Computed values

Crystal  Space group  Theory  Result
UPd2Ga  No. 62  GGA-PBEsol  density of states within about 0.4 eV of the Fermi level 1.826 states/eV per atom; spin polarisation near the Fermi level 67.55 %; largest spin moment on one atom 1.939 μB
Pb2TiSnO6  I4mm  GGA-PBEsol  density 8.690 g/cm³; mean distance to the nearest neighbour 2.075 Å; lattice constant a 5.658 Å; lattice constant c 8.083 Å; mean distance from Ti to its 5 nearest neighbours 1.946 Å; mean distance from Sn to its 5 nearest neighbours 2.043 Å